Compound & Symmetry & Theory & Result & measured \\
\hline
triclinic TlBi2Cl7 & #2 & r²SCAN+rVV10 shifted to the HSE06 gap & refractive index at 589 nm (at 11° from a) 2.18; refractive index at 589 nm (at 9° from b) 2.20; refractive index at 589 nm (nearly perpendicular to the ab plane) 2.21 & - \\
monoclinic Dy5(BO3)2F9 & #15 & r²SCAN shifted to the HSE06 gap & refractive index at 589 nm (nearly perpendicular to the bc plane) 1.67; refractive index at 589 nm (at 3° from c) 1.70; refractive index at 589 nm (along b) 1.70 & - \\
triclinic Li4FeN2 & #2 & r²SCAN shifted to the HSE06 gap & refractive index at 589 nm (at 9° from c) 2.42; refractive index at 589 nm (at 10° from b) 2.75; refractive index at 589 nm (nearly perpendicular to the bc plane) 3.69 & - \\
orthorhombic Mg2GaTaN4 & #31 & r²SCAN shifted to the HSE06 gap & refractive index at 589 nm (along a) 2.30; refractive index at 589 nm (along b) 2.23; refractive index at 589 nm (along c) 2.32 & - \\
triclinic C16H12CdN10O6 & #2 & r²SCAN+rVV10 shifted to the HSE06 gap & refractive index at 589 nm (at 13° from c) 1.53; refractive index at 589 nm (at 29° from b) 1.92; refractive index at 589 nm (at 22° from a) 2.36 & - \\
monoclinic Zn2Pd3O8 & #12 & r²SCAN shifted to the HSE06 gap & refractive index at 589 nm (at 3° from a) 2.78; refractive index at 589 nm (along b) 2.93; refractive index at 589 nm (nearly perpendicular to the ab plane) 3.06 & - \\
orthorhombic CdHF & #69 & r²SCAN+rVV10 shifted to the HSE06 gap & refractive index at 589 nm (along a) 2.30; refractive index at 589 nm (along b) 1.98; refractive index at 589 nm (along c) 1.94 & - \\
orthorhombic GeSCl2 & #52 & r²SCAN+rVV10 shifted to the HSE06 gap & refractive index at 589 nm (along a) 1.97; refractive index at 589 nm (along b) 1.96; refractive index at 589 nm (along c) 1.92 & - \\
orthorhombic UMoO5 & #54 & r²SCAN+U shifted to the HSE06 gap & refractive index at 589 nm (along a) 2.76; refractive index at 589 nm (along b) 2.49; refractive index at 589 nm (along c) 2.72 & - \\
I-Cu2WS4 & - & r²SCAN+rVV10 shifted to the HSE06 gap & refractive index at 589 nm (across c) 3.04; refractive index at 589 nm (along c) 2.68 & - \\
monoclinic Mg2ZnN2 & #12 & r²SCAN shifted to the HSE06 gap & refractive index at 589 nm (along b) 2.19; refractive index at 589 nm (at 26° from a) 2.36; refractive index at 589 nm (at 60° from c) 2.57 & - \\
rhombohedral Cs3Tl3PbBr8 & #166 & r²SCAN shifted to the HSE06 gap + SOC & refractive index at 589 nm (across c) 1.97; refractive index at 589 nm (along c) 1.94 & - \\
monoclinic SrGeN2 & #15 & r²SCAN shifted to the HSE06 gap & refractive index at 589 nm (along b) 2.27; refractive index at 589 nm (along a) 2.27; refractive index at 589 nm (perpendicular to the ab plane) 2.29 & - \\
orthoferrite YbFeO3 & - & r²SCAN+U shifted to the HSE06 gap & refractive index at 589 nm (along a) 2.19; refractive index at 589 nm (along b) 2.16; refractive index at 589 nm (along c) 2.13 & - \\
trigonal Bi3Mn4O12(NO3) & #149 & r²SCAN+U+rVV10 shifted to the HSE06 gap & refractive index at 589 nm (across c) 2.61; refractive index at 589 nm (along c) 2.48 & - \\
rhombohedral Sr9Ni7O21 & #167 & r²SCAN+U shifted to the HSE06 gap & refractive index at 589 nm (across c) 2.35; refractive index at 589 nm (along c) 2.56 & - \\
monoclinic RaAcAgS3 & #12 & r²SCAN+rVV10 shifted to the HSE06 gap & refractive index at 589 nm (nearly perpendicular to the bc plane) 2.44; refractive index at 589 nm (at 4° from c) 2.51; refractive index at 589 nm (along b) 2.54 & - \\
Rb2AgAlH6 & I4/mmm & r²SCAN shifted to the HSE06 gap & refractive index at 589 nm (across c) 2.12; refractive index at 589 nm (along c) 2.11 & - \\
chalcopyrite CuAlS2 & - & r²SCAN shifted to the HSE06 gap & refractive index at 589 nm (across c) 2.48; refractive index at 589 nm (along c) 2.46 & refractive index 2.4 (chalcopyrite) \\
rhombohedral Bi5Al3Cl12 & #167 & r²SCAN+rVV10 shifted to the HSE06 gap & refractive index at 589 nm (across c) 2.44; refractive index at 589 nm (along c) 2.81 & - \\
orthorhombic FrGd2F7 & #65 & r²SCAN shifted to the HSE06 gap & refractive index at 589 nm (along a) 1.51; refractive index at 589 nm (along b) 1.51; refractive index at 589 nm (along c) 1.50 & - \\
tetragonal NaLi2US4 & #119 & r²SCAN shifted to the HSE06 gap & refractive index at 589 nm (across c) 2.63; refractive index at 589 nm (along c) 2.74 & - \\
monoclinic ScUCl6 & #12 & r²SCAN+rVV10 shifted to the HSE06 gap & refractive index at 589 nm (at 3° from b) 1.91; refractive index at 589 nm (at 36° from c) 2.71; refractive index at 589 nm (at 19° from a) 2.78 & - \\
monoclinic LiSO3F & #12 & r²SCAN+rVV10 shifted to the HSE06 gap & refractive index at 589 nm (at 3° from c) 1.47; refractive index at 589 nm (nearly perpendicular to the bc plane) 1.52; refractive index at 589 nm (along b) 1.53 & - \\